Computed values

formula; space group; case; theory; magnetic moment of Mo (in the lowest state) [μB]; relaxation volume (in the lowest state) [Å³]; shortest Mo-Al distance (in the lowest state) [Å]; shortest Mo-Ta distance (in the lowest state) [Å]
Ta₂AlC; P6₃/mmc; diffusion of interstitial molybdenum; r²SCAN; 0; 14.9; 2.36; 2.66